Relaxed structures from a DFT study of Mo on Si's site at the Frank partial of interstitial type in Si (Fd-3m)

They can include metastable forms and reference structures, such as a clean host or a free molecule. Learned potentials proposed many of the starting structures, and made any amorphous part.

The defect in the dipole's cell (MoSi623, charge +2), relaxed in r2SCAN with forces of up to 0.13 eV/Å left:
624
Lattice="20.0514 -20.3168 -0.0005 20.2121 20.3168 -0.0013 0 0 15.3992" pbc="T T T"
Si 25.359 -12.397 0.02
Si 18.656 -9.753 0.02
Si 14.129 -9.148 0.01
Si 20.907 -9.006 0.036
Si 14.144 -6.76 0.045
Si 32.257 -3.84 0.002
Si 25.571 6.796 0.026
Si 18.802 9.016 0.034
Si 21.05 9.768 0.012
Si 14.331 12.388 0.021
Si 25.373 -10.053 0.05
Si 27.662 -9.533 0.087
Si 27.658 -7.149 0.093
Si 20.937 -6.653 0.068
Si 29.928 -6.589 0.094
Si 23.22 -5.969 0.08
Si 16.38 -5.892 0.065
Si 29.953 -4.2 0.108
Si 23.276 -3.59 0.106
Si 16.395 -3.514 0.111
Si 25.584 -2.909 0.114
Si 11.804 -2.812 0.12
Si 18.675 -2.736 0.114
Si 21.054 2.751 0.107
Si 27.966 2.926 0.083
Si 23.332 3.535 0.091
Si 16.461 3.598 0.128
Si 23.339 5.916 0.051
Si 16.502 5.974 0.09
Si 9.776 6.55 0.125
Si 18.781 6.665 0.068
Si 12.046 7.125 0.11
Si 12.039 9.507 0.089
Si 14.326 10.042 0.053
Si 25.579 -0.485 0.161
Si 18.729 -0.365 0.176
Si 21.008 0.379 0.163
Si 27.808 0.399 0.204
Si 14.173 2.888 0.16
Si 9.758 4.151 0.175
Mo 30.176 0.185 0.269
Si 14.182 0.469 0.273
Si 11.916 -0.297 0.426
Si 8.281 -1.34 1.476
Si 31.686 1.63 1.472
Si 5.992 -1.137 1.603
Si 33.66 -1.132 1.679
Si 5.938 1.126 1.668
Si 22.055 18.35 1.743
Si 19.719 -19.148 1.766
Si 6.379 -4.762 1.844
Si 8.5 -3.634 1.844
Si 35.784 -1.951 1.758
Si 33.866 1.138 1.756
Si 3.826 1.954 1.753
Si 37.781 1.98 1.753
Si 22.12 16.008 1.84
Si 19.903 19.155 1.767
Si 24.112 -16.062 1.88
Si 17.556 -15.993 1.855
Si 19.753 -15.203 1.869
Si 26.44 -13.255 1.945
Si 13.117 -13.133 1.888
Si 19.754 -12.871 1.906
Si 15.296 -12.192 1.903
Si 21.99 -12.145 1.924
Si 15.294 -9.842 1.933
Si 10.813 -9.557 1.899
Si 17.521 -8.999 1.95
Si 10.86 -7.18 1.894
Si 33.324 -4.748 1.902
Si 35.618 -4.259 1.885
Si 31.248 3.841 1.902
Si 6.359 4.735 1.905
Si 33.368 4.874 1.87
Si 28.84 7.248 1.894
Si 22.199 9.031 1.94
Si 28.887 9.622 1.897
Si 24.425 9.892 1.919
Si 17.702 12.149 1.92
Si 24.429 12.25 1.887
Si 19.937 12.879 1.899
Si 13.252 13.241 1.945
Si 26.611 13.229 1.868
Si 19.926 15.211 1.86
Si 28.74 -10.45 2.018
Si 22.013 -9.81 1.959
Si 24.289 -9.188 1.978
Si 31.001 -7.513 2.016
Si 24.313 -6.826 2.005
Si 17.536 -6.641 1.985
Si 26.594 -6.221 2.021
Si 12.985 -6.024 1.973
Si 19.8 -5.872 1.996
Si 12.974 -3.59 2.035
Si 19.838 -3.509 2.03
Si 22.133 -2.784 2.036
Si 15.238 -2.735 2.043
Si 24.502 2.759 2.014
Si 19.898 3.527 2.029
Si 26.753 3.635 2.004
Si 19.925 5.891 1.994
Si 26.729 6.07 1.957
Si 13.112 6.195 2.039
Si 22.186 6.669 1.974
Si 15.394 6.817 2.013
Si 8.696 7.485 2.035
Si 15.413 9.181 1.981
Si 17.688 9.812 1.956
Si 10.961 10.424 2.017
Si 26.642 -3.818 2.052
Si 28.932 -3.248 2.092
Si 22.188 -0.408 2.072
Si 17.586 0.42 2.107
Si 24.478 0.361 2.105
Si 17.608 2.796 2.054
Si 10.792 3.147 2.134
Si 13.075 3.789 2.076
Si 15.316 -0.342 2.168
Si 28.906 -0.838 2.296
Si 10.87 0.71 2.428
Si 30.917 0.071 3.162
Si 8.811 -0.072 3.341
Si 5.009 -1.923 3.552
Si 32.536 -1.596 3.635
Si 7.134 1.591 3.591
Si 20.728 -18.345 3.705
Si 2.849 -1.159 3.661
Si 36.8 -1.147 3.685
Si 2.819 1.155 3.679
Si 36.872 1.169 3.719
Si 34.754 1.98 3.68
Si 18.89 18.35 3.699
Si 20.823 -16.002 3.792
Si 23.043 -15.267 3.809
Si 16.49 -15.209 3.793
Si 23.076 -12.952 3.847
Si 16.447 -12.888 3.826
Si 18.658 -12.088 3.838
Si 11.962 -10.207 3.828
Si 9.71 -6.532 3.809
Si 5.174 -4.213 3.76
Si 9.727 -4.141 3.793
Si 32.25 -3.892 3.821
Si 7.438 3.876 3.827
Si 29.962 4.229 3.818
Si 34.536 4.269 3.788
Si 29.985 6.61 3.816
Si 32.132 7.748 3.812
Si 25.583 9.19 3.849
Si 27.739 10.267 3.823
Si 21.049 12.11 3.827
Si 27.783 12.63 3.801
Si 16.613 12.948 3.845
Si 23.261 12.922 3.808
Si 23.218 15.244 3.771
Si 16.641 15.263 3.808
Si 18.855 16.006 3.784
Si 25.357 -12.398 3.871
Si 25.373 -10.055 3.902
Si 18.66 -9.748 3.872
Si 27.66 -9.533 3.94
Si 14.127 -9.15 3.861
Si 20.908 -9.004 3.887
Si 27.658 -7.151 3.948
Si 14.144 -6.761 3.896
Si 20.934 -6.653 3.92
Si 23.213 -5.97 3.932
Si 16.381 -5.892 3.914
Si 27.924 2.84 3.924
Si 23.337 3.53 3.938
Si 23.34 5.913 3.9
Si 16.502 5.973 3.94
Si 18.781 6.664 3.917
Si 25.569 6.798 3.881
Si 18.802 9.016 3.884
Si 12.04 9.507 3.94
Si 21.05 9.769 3.863
Si 14.325 10.041 3.905
Si 14.334 12.387 3.871
Si 29.93 -6.595 3.961
Si 29.944 -4.205 4.002
Si 23.263 -3.593 3.962
Si 16.397 -3.513 3.959
Si 25.553 -2.893 3.976
Si 11.804 -2.812 3.97
Si 18.68 -2.735 3.96
Si 18.743 -0.365 4.014
Si 21.031 0.378 3.997
Si 21.058 2.75 3.953
Si 14.173 2.886 4.008
Si 16.461 3.598 3.977
Si 9.756 4.151 4.025
Si 9.776 6.55 3.975
Si 12.045 7.125 3.96
Si 25.588 -0.468 4.058
Si 27.867 0.299 4.139
Si 14.182 0.468 4.12
Si 11.917 -0.299 4.274
Si 8.274 -1.34 5.328
Si 31.395 1.378 5.251
Si 5.984 -1.137 5.459
Si 5.927 1.126 5.523
Si 33.669 1.16 5.509
Si 35.815 -1.949 5.62
Si 33.709 -1.103 5.573
Si 3.811 1.951 5.613
Si 22.053 18.348 5.6
Si 19.901 19.155 5.627
Si 19.753 -19.15 5.652
Si 24.108 -16.066 5.733
Si 17.566 -15.991 5.715
Si 19.759 -15.201 5.725
Si 13.09 -13.185 5.733
Si 10.861 -7.182 5.745
Si 6.377 -4.76 5.697
Si 33.329 -4.742 5.75
Si 35.622 -4.254 5.728
Si 8.498 -3.634 5.695
Si 37.829 1.982 5.659
Si 31.207 3.668 5.688
Si 33.316 4.806 5.71
Si 28.838 7.239 5.749
Si 28.888 9.616 5.749
Si 24.427 12.251 5.74
Si 19.938 12.881 5.75
Si 26.609 13.231 5.722
Si 19.93 15.213 5.714
Si 22.124 16.007 5.692
Si 26.438 -13.258 5.795
Si 19.758 -12.87 5.761
Si 15.274 -12.219 5.752
Si 21.992 -12.144 5.776
Si 15.282 -9.863 5.784
Si 22.014 -9.809 5.81
Si 10.813 -9.56 5.752
Si 24.289 -9.186 5.828
Si 17.511 -9.011 5.8
Si 17.529 -6.65 5.836
Si 12.986 -6.025 5.824
Si 19.792 -5.878 5.847
Si 26.747 3.608 5.849
Si 6.356 4.733 5.755
Si 19.925 5.89 5.844
Si 26.729 6.052 5.803
Si 22.186 6.667 5.823
Si 22.198 9.03 5.79
Si 15.414 9.179 5.83
Si 17.689 9.811 5.807
Si 24.423 9.894 5.772
Si 17.705 12.147 5.772
Si 13.253 13.245 5.795
Si 28.741 -10.453 5.869
Si 31.004 -7.52 5.872
Si 24.312 -6.823 5.855
Si 26.593 -6.211 5.872
Si 26.631 -3.804 5.897
Si 12.975 -3.591 5.885
Si 19.827 -3.515 5.882
Si 28.908 -3.167 5.938
Si 22.117 -2.787 5.889
Si 15.239 -2.736 5.892
Si 22.16 -0.411 5.931
Si 17.592 0.419 5.949
Si 24.489 2.747 5.868
Si 17.609 2.795 5.901
Si 19.898 3.526 5.877
Si 13.076 3.787 5.924
Si 13.114 6.192 5.886
Si 15.394 6.816 5.863
Si 8.695 7.483 5.885
Si 10.96 10.419 5.869
Si 15.32 -0.342 6.013
Si 24.434 0.349 5.96
Si 10.794 3.146 5.983
Si 28.828 -0.722 6.181
Si 10.875 0.71 6.275
Si 30.841 0.092 7.148
Si 8.817 -0.071 7.186
Si 4.998 -1.921 7.409
Si 7.142 1.592 7.434
Si 32.499 -1.575 7.49
Si 2.835 -1.161 7.524
Si 36.756 1.172 7.544
Si 34.594 1.94 7.486
Si 20.73 -18.348 7.592
Si 20.823 -16.004 7.649
Si 16.462 -15.229 7.641
Si 5.172 -4.211 7.614
Si 9.729 -4.143 7.642
Si 36.793 -1.144 7.557
Si 2.819 1.153 7.552
Si 29.97 4.164 7.635
Si 34.502 4.238 7.633
Si 23.216 15.247 7.626
Si 18.852 16.009 7.634
Si 18.885 18.354 7.563
Si 23.042 -15.266 7.661
Si 23.076 -12.952 7.698
Si 16.431 -12.905 7.674
Si 25.358 -12.398 7.721
Si 18.644 -12.098 7.687
Si 11.961 -10.223 7.677
Si 18.652 -9.757 7.722
Si 14.123 -9.159 7.711
Si 20.901 -9.01 7.737
Si 14.142 -6.767 7.745
Si 9.71 -6.533 7.659
Si 32.249 -3.876 7.664
Si 7.44 3.877 7.675
Si 23.338 5.911 7.75
Si 29.996 6.562 7.652
Si 25.57 6.788 7.727
Si 32.127 7.727 7.66
Si 18.802 9.016 7.735
Si 25.584 9.184 7.697
Si 21.049 9.769 7.713
Si 27.741 10.26 7.674
Si 21.047 12.111 7.679
Si 14.337 12.388 7.72
Si 27.785 12.626 7.652
Si 23.258 12.925 7.661
Si 16.614 12.951 7.694
Si 16.638 15.267 7.656
Si 25.373 -10.054 7.751
Si 27.66 -9.531 7.788
Si 27.655 -7.148 7.794
Si 20.928 -6.659 7.769
Si 29.922 -6.576 7.8
Si 23.207 -5.974 7.782
Si 16.377 -5.896 7.764
Si 29.936 -4.175 7.832
Si 23.251 -3.598 7.812
Si 16.392 -3.517 7.81
Si 25.537 -2.894 7.827
Si 11.805 -2.813 7.82
Si 18.672 -2.738 7.812
Si 21.05 2.748 7.804
Si 27.904 2.822 7.785
Si 23.328 3.529 7.788
Si 16.463 3.597 7.826
Si 16.503 5.973 7.79
Si 9.777 6.548 7.824
Si 18.782 6.664 7.768
Si 12.047 7.12 7.808
Si 12.043 9.499 7.786
Si 14.326 10.042 7.753
Si 25.533 -0.471 7.921
Si 18.727 -0.367 7.867
Si 21.005 0.376 7.851
Si 14.175 2.886 7.857
Si 9.758 4.15 7.874
Si 27.792 0.294 8.038
Si 14.186 0.468 7.968
Si 11.921 -0.299 8.122
Si 8.285 -1.34 9.173
Si 31.306 1.338 9.239
Si 5.997 -1.136 9.303
Si 5.95 1.126 9.372
Si 33.595 1.152 9.395
Si 19.668 -19.148 9.503
Si 6.379 -4.76 9.546
Si 8.5 -3.633 9.543
Si 35.777 -1.941 9.485
Si 33.661 -1.11 9.454
Si 3.84 1.954 9.461
Si 37.712 1.967 9.511
Si 31.184 3.651 9.545
Si 22.115 16.011 9.545
Si 22.029 18.353 9.462
Si 19.867 19.156 9.502
Si 24.114 -16.061 9.582
Si 17.541 -16.004 9.566
Si 19.741 -15.21 9.574
Si 26.441 -13.256 9.644
Si 13.083 -13.203 9.585
Si 19.747 -12.877 9.609
Si 15.265 -12.228 9.601
Si 21.984 -12.15 9.624
Si 15.278 -9.87 9.633
Si 10.812 -9.569 9.598
Si 17.506 -9.016 9.649
Si 10.861 -7.188 9.593
Si 33.329 -4.738 9.593
Si 35.619 -4.252 9.576
Si 6.361 4.735 9.604
Si 33.302 4.784 9.565
Si 28.849 7.21 9.59
Si 22.199 9.03 9.639
Si 28.893 9.595 9.593
Si 24.424 9.892 9.618
Si 17.7 12.152 9.625
Si 24.429 12.25 9.586
Si 19.934 12.883 9.602
Si 13.253 13.248 9.64
Si 26.609 13.231 9.569
Si 19.921 15.217 9.567
Si 28.742 -10.452 9.715
Si 22.009 -9.814 9.659
Si 24.286 -9.19 9.676
Si 31.006 -7.527 9.702
Si 24.308 -6.827 9.703
Si 17.525 -6.655 9.686
Si 26.589 -6.215 9.721
Si 12.984 -6.029 9.673
Si 19.788 -5.882 9.698
Si 26.625 -3.808 9.741
Si 12.975 -3.593 9.735
Si 19.822 -3.519 9.733
Si 22.11 -2.79 9.74
Si 15.237 -2.737 9.743
Si 24.479 2.747 9.719
Si 19.898 3.526 9.73
Si 26.736 3.608 9.702
Si 19.925 5.89 9.694
Si 26.728 6.048 9.655
Si 13.114 6.192 9.736
Si 22.186 6.667 9.673
Si 15.394 6.819 9.713
Si 8.698 7.484 9.733
Si 15.412 9.184 9.682
Si 17.687 9.814 9.658
Si 10.963 10.414 9.707
Si 28.904 -3.175 9.782
Si 22.132 -0.413 9.785
Si 24.393 0.349 9.813
Si 17.585 0.419 9.804
Si 17.608 2.794 9.753
Si 10.795 3.146 9.832
Si 13.078 3.787 9.774
Si 15.316 -0.342 9.866
Si 28.809 -0.732 10.03
Si 10.879 0.709 10.124
Si 8.823 -0.076 11.037
Si 5.014 -1.923 11.249
Si 30.766 0.082 11.179
Si 7.153 1.592 11.289
Si 20.732 -18.345 11.404
Si 32.462 -1.57 11.398
Si 2.856 -1.159 11.36
Si 2.823 1.155 11.378
Si 36.66 1.167 11.431
Si 34.459 1.9 11.418
Si 18.825 18.359 11.432
Si 20.823 -16.002 11.492
Si 23.043 -15.265 11.508
Si 16.443 -15.242 11.492
Si 23.076 -12.95 11.545
Si 16.42 -12.915 11.524
Si 18.636 -12.105 11.536
Si 11.961 -10.223 11.526
Si 9.71 -6.533 11.505
Si 5.174 -4.212 11.461
Si 9.729 -4.143 11.491
Si 32.255 -3.884 11.515
Si 36.712 -1.15 11.45
Si 7.442 3.879 11.525
Si 29.97 4.157 11.495
Si 34.481 4.212 11.493
Si 29.999 6.558 11.51
Si 32.125 7.727 11.509
Si 25.584 9.187 11.544
Si 27.743 10.258 11.514
Si 21.049 12.11 11.526
Si 27.786 12.624 11.495
Si 23.261 12.922 11.508
Si 16.606 12.956 11.547
Si 23.216 15.244 11.471
Si 16.624 15.274 11.514
Si 18.839 16.012 11.489
Si 25.358 -12.398 11.569
Si 25.373 -10.054 11.599
Si 18.648 -9.762 11.571
Si 27.662 -9.535 11.636
Si 14.122 -9.16 11.56
Si 20.898 -9.014 11.586
Si 27.659 -7.153 11.639
Si 14.141 -6.768 11.595
Si 20.925 -6.663 11.619
Si 29.934 -6.614 11.632
Si 23.205 -5.978 11.631
Si 16.377 -5.897 11.614
Si 29.952 -4.234 11.64
Si 27.903 2.814 11.628
Si 23.332 3.532 11.643
Si 23.339 5.914 11.601
Si 16.503 5.973 11.64
Si 18.782 6.664 11.617
Si 25.57 6.795 11.574
Si 18.802 9.016 11.583
Si 12.04 9.505 11.635
Si 21.05 9.768 11.562
Si 14.324 10.049 11.605
Si 14.327 12.399 11.576
Si 23.25 -3.604 11.661
Si 16.392 -3.517 11.661
Si 25.534 -2.898 11.672
Si 11.805 -2.812 11.669
Si 18.672 -2.738 11.664
Si 18.723 -0.367 11.723
Si 20.999 0.377 11.708
Si 21.052 2.75 11.659
Si 14.174 2.887 11.708
Si 16.462 3.597 11.677
Si 9.76 4.152 11.724
Si 9.777 6.551 11.673
Si 12.048 7.123 11.657
Si 25.503 -0.481 11.756
Si 14.185 0.468 11.821
Si 27.752 0.277 11.869
Si 11.92 -0.298 11.974
Si 8.285 -1.342 13.024
Si 5.997 -1.137 13.152
Si 5.943 1.127 13.216
Si 19.716 -19.15 13.321
Si 33.386 1.119 13.329
Si 3.83 1.955 13.3
Si 37.776 1.977 13.306
Si 22.056 18.348 13.291
Si 19.904 19.154 13.319
Si 24.113 -16.061 13.429
Si 17.553 -15.997 13.406
Si 19.75 -15.203 13.419
Si 13.079 -13.199 13.436
Si 10.813 -9.561 13.445
Si 10.86 -7.182 13.441
Si 6.38 -4.763 13.393
Si 35.598 -4.247 13.435
Si 8.501 -3.635 13.393
Si 35.652 -1.925 13.379
Si 31.028 1.247 13.435
Si 31.166 3.622 13.412
Si 33.283 4.784 13.413
Si 28.849 7.232 13.435
Si 28.89 9.61 13.439
Si 24.429 12.25 13.436
Si 19.936 12.88 13.448
Si 26.612 13.228 13.416
Si 19.923 15.213 13.412
Si 22.118 16.006 13.391
Si 26.44 -13.255 13.494
Si 19.753 -12.87 13.455
Si 15.263 -12.227 13.451
Si 21.99 -12.143 13.473
Si 15.279 -9.868 13.482
Si 22.016 -9.806 13.507
Si 24.295 -9.181 13.525
Si 17.507 -9.015 13.499
Si 17.527 -6.653 13.535
Si 12.985 -6.025 13.522
Si 19.79 -5.881 13.547
Si 33.305 -4.725 13.468
Si 33.483 -1.148 13.451
Si 26.757 3.629 13.541
Si 6.361 4.735 13.454
Si 19.925 5.891 13.544
Si 26.731 6.065 13.5
Si 22.186 6.669 13.523
Si 22.199 9.031 13.489
Si 15.412 9.182 13.529
Si 17.688 9.812 13.506
Si 24.425 9.892 13.468
Si 17.701 12.15 13.47
Si 13.244 13.256 13.503
Si 28.739 -10.452 13.566
Si 30.998 -7.524 13.561
Si 24.324 -6.814 13.55
Si 26.611 -6.2 13.566
Si 26.673 -3.786 13.57
Si 12.974 -3.591 13.584
Si 19.827 -3.517 13.584
Si 28.985 -3.195 13.558
Si 22.117 -2.789 13.59
Si 15.237 -2.735 13.593
Si 29.135 -0.741 13.633
Si 22.136 -0.412 13.641
Si 17.607 2.796 13.604
Si 24.496 2.757 13.574
Si 19.896 3.527 13.58
Si 13.077 3.789 13.625
Si 13.113 6.195 13.587
Si 15.394 6.817 13.562
Si 8.697 7.483 13.583
Si 10.962 10.416 13.562
Si 15.316 -0.341 13.719
Si 17.585 0.42 13.658
Si 24.399 0.358 13.654
Si 10.794 3.148 13.683
Si 10.875 0.711 13.975
Si 8.818 -0.073 14.887
Si 5.012 -1.923 15.099
Si 7.143 1.592 15.136
Si 34.601 1.936 15.146
Si 20.737 -18.343 15.246
Si 2.853 -1.16 15.207
Si 36.795 -1.156 15.238
Si 2.825 1.155 15.225
Si 36.766 1.164 15.212
Si 18.887 18.349 15.244
Si 20.825 -16 15.339
Si 16.462 -15.227 15.335
Si 5.175 -4.213 15.308
Si 9.729 -4.143 15.341
Si 34.501 4.238 15.323
Si 27.786 12.626 15.346
Si 23.218 15.244 15.32
Si 18.845 16.005 15.333
Si 23.045 -15.264 15.357
Si 16.433 -12.9 15.369
Si 23.077 -12.949 15.395
Si 18.647 -12.095 15.384
Si 11.966 -10.202 15.374
Si 9.71 -6.533 15.356
Si 32.099 -1.481 15.351
Si 7.44 3.878 15.376
Si 30.024 4.251 15.36
Si 30.004 6.623 15.363
Si 32.14 7.756 15.362
Si 25.584 9.188 15.395
Si 27.742 10.261 15.365
Si 21.049 12.11 15.375
Si 23.261 12.922 15.357
Si 16.61 12.951 15.393
Si 16.626 15.269 15.356
